{"formula": "Ca₂ZnO₃", "sg": "Immm, No. 71", "case": "(0 0 1) surface plane, d_slab = 14.5 Å", "xc": "DFT-r2SCAN", "specific surface energy [J m⁻²]": 1.53}
{"formula": "Y₄CSb₂", "sg": "Fmmm, No. 69", "xc": "DFT-HSE06", "calculated energy band gap [eV]": 0.00}
{"formula": "VSe₂H", "case": "neutral point defect v_Se in a sheet, supercell size: 48 atoms", "xc": "DFT-HSE06", "calculated widest gap in the density of states around E_F [eV]": 1.057, "calculated electronic gap between occupied and empty levels [eV]": 1.057}
{"formula": "Cu2InAlTe4", "sg": "I-42m", "xc": "DFT-r2SCAN", "C33 [GPa]": 74.17, "C44 [GPa]": 32.59, "Voigt-Reuss-Hill Poisson ratio ν_VRH": 0.301, "longitudinal sound velocity v_l (polycrystalline) [km s⁻¹]": 3.893, "aggregate shear-wave velocity V_S [km s⁻¹]": 2.077, "θ_D from elastic constants [K]": 225.4}